Calculated properties

monoclinic As1 In8 Mg4 Sb3 (space group Cm) | PET-OMat-S (machine-learned potential) (remark: doubtful: the cell and its end members may not have kept one structure) | energy of mixing from MgIn2Sb and MgIn2As in the Cm structure: 1.577 meV/atom
Mg4In8SbAs3 (space group Cm) | PET-OMat-S (machine-learned potential) (remark: doubtful: the cell and its end members may not have kept one structure) | energy of mixing from MgIn2Sb and MgIn2As in the Cm structure: 0.656 meV/atom